| Crystal | Symmetry | Case | lab value | Theory | Remark | Result |
|---|---|---|---|---|---|---|
| NaC2S2 | C2/m, no. 12 | - | - | DFT (PBEsol) | doubtful | static k value 8.3 |
| PdK2H2 | I4/mmm, no. 139 | - | - | DFT (PBEsol) | - | highest Γ-point phonon frequency of the simulation cell 1697 cm^-1 |
| AuRb2I | R-3m, no. 166 | - | - | DFT (LDA) | - | volume 40.8 A^3/atom |
| SrBi2O4 | C2/m | -1.5% biaxial strain in the (100) plane | - | HSE06+D3(BJ) | - | calculated E_g (direct) 3.867 eV; E(ε) − E(0) 2.476 meV per atom; ⟨σ_∥⟩ (tension positive) -1.581 GPa |
| Si2Ge3C | Imm2, no. 44 | - | - | DFT (LDA) | without LO-TO splitting | highest optical phonon frequency at Γ 657 cm^-1 |
| Sn2Ir2Al | P-3m1, no. 164 | - | - | hybrid DFT (HSE06) | - | calculated electronic band gap 0.00 eV |
| CoIrNb | P6_3/mmc, no. 194 | P = 12 GPa | - | TM | - | N(E) within ~0.2 eV of E_F 0.731 states/eV per atom |
| W4MoC5 | P-6m2 | - | - | r2SCAN+SOC | - | volume 10.4 A^3/atom |
| Sn2Ru | I4/mcm, no. 140 | -2% equibiaxial strain in (110) | - | hybrid DFT (HSE06) | - | softest optical mode frequency at q = 0 (negative if unstable) 71.02 cm^-1 |
| cubic ZrN | - | under uniaxial strain of -1.5% in the [111] direction | - | vdW-DF3-opt1 | - | N(E) within ~0.2 eV of E_F 0.327 states/eV per atom; ⟨v_F⟩ 10.14 10⁵ m/s; E(ε) − E(0) 2.774 meV per atom; axial stress under uniaxial loading (tensile positive) -4.868 GPa |
| MgH2 | Pnma | - | MgH2 (P42/mnm): density 1.45 g/cm³ | DFT (r2SCAN) | - | D_calc 1.805 g/cc; mean NN distance 1.978 Å; a 5.223 Å; unit-cell parameter b 3.108 Å; unit-cell edge length c 5.966 Å; minimum distance from Mg to any other atom 1.968 Å |
| AlIn4PAs4 | I-4m2, no. 119 | - | - | DFT (LDA) | doubtful: it includes the strain energy of another functional's geometry | E_f -0.24 eV atom⁻¹ |
| ordered In0.5Al0.5Sn | P4/mmm, no. 123 | - | - | DFT (r2SCAN) | - | N(E) within ~0.2 eV of E_F 0.431 states/eV per atom |
| AgLiZr | P4/nmm, no. 129 | - | - | MACE-MPA-0 (machine-learned potential) | - | G_H 21.04 GPa; Hill-averaged Young's modulus 55.04 GPa; C11 76.01 GPa; C12 35.58 GPa; C13 40.66 GPa; C33 51.05 GPa |
| Ti2Ru3Al | P4/mmm | +1.2% biaxial strain in the (001) plane | - | MS-B86bl | - | volume 14.3 A^3/atom |
| IrRbS2 | P-3m1, no. 164 | - | - | LDA (VWN) | - | electron effective mass m* 0.41 mₑ |
| Sr2ScBiO6 | R-3 | - | - | SevenNet-0+D3(BJ) (machine-learned potential) | without LO-TO splitting | highest optical phonon frequency at Γ 678 cm^-1 |
| Cu4Rh | I4/mmm, no. 139 | - | - | hybrid DFT (HSE06) | - | calculated electronic band gap 0.00 eV |
| MoGeP | P4/nmm, no. 129 | - | - | DFT (PBEsol) | - | volume 14.8 A^3/atom |
| LiRbS | P-6m2, no. 187 | - | - | DFT (r2SCAN) | - | D_calc 2.747 g/cc; mean NN distance 2.769 Å; a 4.201 Å; unit-cell edge length c 4.923 Å; mean bond length between the Li site and its 3 nearest neighbours 2.425 Å |
| PbAl | P4/mmm, no. 123 | - | - | r2SCAN+rVV10 | doubtful: the cell and its end members may not have kept one structure | enthalpy of mixing ΔH_mix with respect to pure Fm-3m lead and Fm-3m aluminum 352.6 meV per atom |
| Sn8Cu2AgIn | I4/mmm, no. 139 | - | - | HSE12s | - | volume 25.3 A^3/atom |
| MgZr3 | I4/mmm | -1.5% biaxial strain in the (001) plane | - | DFT (PBEsol) | - | softest optical mode frequency at q = 0 (negative if unstable) 102.8 cm^-1 |
| Rh2Hf2AsP | P-4m2, no. 115 | - | - | DFT (r2SCAN) | - | softest optical mode frequency at q = 0 (negative if unstable) 114.1 cm^-1 |